{"formula": "Mn5Si3-type Zr5Si3", "sg": "P6_3/mcm", "xc": "DFT-PBEsol", "energy of formation [eV per atom]": -0.89, "experimental value": "formation enthalpy -613 kJ/mol"}
{"formula": "MnPtO4", "sg": "Fdd2", "xc": "r²SCAN+U", "energy of formation [eV per atom]": -1.27}
{"formula": "Ca1 Ga1 Li1 N2", "sg": "P2_1/c", "xc": "DFT (r2SCAN)", "energy of formation [eV per atom]": -0.87}
{"formula": "Al1 C2 Li1 O6", "sg": "R-3", "xc": "DFT (r2SCAN)", "energy of formation [eV per atom]": -2.10}
{"formula": "F6 Fe2 Na1", "sg": "C2/m", "xc": "DFT-PBE", "energy of formation [eV per atom]": -2.28}
{"formula": "Ge1 Li2 Mg1 S4", "sg": "I-4", "xc": "DFT (r2SCAN)", "energy of formation [eV per atom]": -1.20}
{"formula": "B4 Hf1 Mn2", "sg": "Immm", "xc": "DFT (r2SCAN)", "energy of formation [eV per atom]": -0.63}
{"formula": "CaHfGeO5", "sg": "C2/c", "xc": "DFT-PBE", "energy of formation [eV per atom]": -2.75}
{"formula": "Au4 La1 Sb2", "sg": "R-3m", "xc": "DFT (r2SCAN)", "energy of formation [eV per atom]": -0.43}
{"formula": "Ca3 Cd1 Cr8 O16", "sg": "P-4m2", "xc": "r²SCAN+U", "energy of formation [eV per atom]": -2.51}
{"formula": "O6 Sr1 U1 V2", "sg": "Pmn2_1", "xc": "DFT (r2SCAN)", "energy of formation [eV per atom]": -3.07}
{"formula": "Cl1 He4 Na1 O4", "sg": "Amm2", "xc": "PBE0", "energy of formation [eV per atom]": -0.31}
{"formula": "Hf1 Ni4 Ta1", "sg": "P4/mmm", "xc": "DFT (r2SCAN)", "energy of formation [eV per atom]": -0.36}
{"formula": "F7 In1 Te1", "sg": "P-1", "xc": "r²SCAN+rVV10", "energy of formation [eV per atom]": -2.49}
{"formula": "(C6H2O2Cl2)(Cl2)", "sg": "P-1", "xc": "r²SCAN+rVV10", "energy of formation [eV per atom]": -0.23}
{"formula": "Li4Cr3MoO8", "sg": "R-3m", "xc": "hybrid DFT (HSE06)", "energy of formation [eV per atom]": -2.20}
{"formula": "RbVMoCl6", "sg": "P3m1", "xc": "r²SCAN+rVV10", "energy of formation [eV per atom]": -1.68}
{"formula": "Lu1 Pb3", "sg": "I4/mmm", "xc": "DFT (r2SCAN)", "energy of formation [eV per atom]": -0.21}
{"formula": "F6 Mn1 Pt1", "sg": "Fm-3m", "xc": "DFT (r2SCAN)", "energy of formation [eV per atom]": -2.08}
{"formula": "Ac2SiI2", "sg": "R-3m", "xc": "r²SCAN+D4", "energy of formation [eV per atom]": -1.34}
{"formula": "Ac2 Co1 Ni1 O6", "sg": "P-3m1", "xc": "r²SCAN+U", "energy of formation [eV per atom]": -2.50}
{"formula": "chalcopyrite LiInS2", "sg": "I-42d", "xc": "hybrid DFT (HSE06)", "energy of formation [eV per atom]": -1.07}
{"formula": "Ca3 O6 Pt1 Sr1", "sg": "R-3c", "xc": "DFT (r2SCAN)", "energy of formation [eV per atom]": -2.50}
{"formula": "Mn1 Ni1 S2", "sg": "P3m1", "xc": "DFT (r2SCAN)", "energy of formation [eV per atom]": -0.68}
{"formula": "zinc(II) fluoride (ZnF2)", "sg": "Fd-3m", "xc": "DFT-PBE", "energy of formation [eV per atom]": -2.19, "experimental value": "ZnF2 (P42/mnm): formation enthalpy -764.4 kJ/mol (298 K, fluorine bomb calorimetry)"}
{"formula": "Mo1 Pa2 U1", "sg": "Fm-3m", "xc": "DFT-PBE", "energy of formation [eV per atom]": 0.24}
{"formula": "Co2 Fe1 Ti1", "sg": "P4/mmm", "xc": "DFT (r2SCAN)", "energy of formation [eV per atom]": -0.30}
{"formula": "Cr2 O4 V1", "sg": "I4_1md", "xc": "r²SCAN+U", "energy of formation [eV per atom]": -2.22}
{"formula": "Ca1 H6 O10 S2", "sg": "C2", "xc": "r²SCAN+rVV10", "energy of formation [eV per atom]": -1.50}
{"formula": "B2 Be1 Rh5 Sc2", "sg": "P4/mbm", "xc": "DFT (r2SCAN)", "energy of formation [eV per atom]": -0.88}
{"formula": "nickelous hydroxide (Ni(OH)2)", "sg": "Pmn2_1", "xc": "r²SCAN+U+rVV10", "energy of formation [eV per atom]": -1.12, "experimental value": "Ni(OH)2 (P-3m1): formation enthalpy -529.7 kJ/mol (298 K)"}
{"formula": "Pb2MnO4", "sg": "P42/mbc", "xc": "DFT (r2SCAN)", "energy of formation [eV per atom]": -1.58}